## SnMoS4 [P3m1]
LDA results
N(E) within ~0.2 eV of EF: 0.226 states/eV per atom

## HfZr [P-6m2, no. 187]
r2SCAN results
N(E) within ~0.2 eV of EF: 0.758 states/eV per atom
Fermi-surface average of vF: 3.712 10⁵ m/s

## TaNbC2 [R-3m, no. 166], +3% [11-20] uniaxial strain
WC results
N(E) within ~0.2 eV of EF: 0.349 states/eV per atom
Fermi-surface average of vF: 7.284 10⁵ m/s

## CrCo2Si [Fm-3m, no. 225]
AM05 results
N(E) within ~0.2 eV of EF: 0.620 states/eV per atom
Fermi-surface average of vF: 1.727 10⁵ m/s
spin polarisation in the vicinity of the Fermi level: 91.98 %
maximum site-projected spin moment: 2.042 μB

## Hf2NbMoN4 [P3m1, no. 156], +0.8% biaxial strain parallel to (0001)
LDA results
N(E) within ~0.2 eV of EF: 0.501 states/eV per atom

## Nd2MnO4 [I4/mmm, no. 139]
LDA+U results
remark: doubtful: the cells may be in different spin or electronic states, so their differences needn't come from the stated change
N(E) within ~0.2 eV of EF: 0.428 states/eV per atom
spin polarisation in the vicinity of the Fermi level: -66.95 %
maximum site-projected spin moment: 3.143 μB

## SnZrS2Se2 [P2/m, no. 10]
LDA results
N(E) within ~0.2 eV of EF: 0.222 states/eV per atom

## manganese metal [Im-3m, no. 229]
PBEsol results
N(E) within ~0.2 eV of EF: 2.018 states/eV per atom
Fermi-surface average of vF: 2.897 10⁵ m/s
spin polarisation in the vicinity of the Fermi level: 36.25 %
isotropic shear modulus μ (Hill approximation): 53.11 GPa
aggregate Young's modulus Y (VRH): 149.0 GPa
elastic stiffness c11: 263.3 GPa
lab value: Mn (I-43m): shear modulus = 79.4 GPa, Young's modulus = 200 GPa (293 K)

## Ru3Ir [Pmm2, no. 25]
LAK results
N(E) within ~0.2 eV of EF: 0.781 states/eV per atom
Fermi-surface average of vF: 6.043 10⁵ m/s

## AgAl [P-3m1, no. 164]
PBEsol results
N(E) within ~0.2 eV of EF: 0.306 states/eV per atom
polarization-averaged intraband plasma energy: 6.720 eV
intraband plasma energy for polarisation parallel to the basal plane: 6.933 eV
Drude plasma frequency for light polarized along c: 6.270 eV
direction-averaged ρλ: 11.21 10⁻¹⁶ Ω m²
product of resistivity and electron mean free path in the ab plane: 10.40 10⁻¹⁶ Ω m²

## Pt2HgCoO4 [P2/m, no. 10]
PBEsol results
remark: doubtful
N(E) within ~0.2 eV of EF: 0.599 states/eV per atom

## Hf2ZrCr2N5 [R3m, no. 160], +1.5% biaxial strain parallel to (0001)
LDA results
N(E) within ~0.2 eV of EF: 0.415 states/eV per atom
spin polarisation in the vicinity of the Fermi level: 11.80 %
maximum site-projected spin moment: 1.940 μB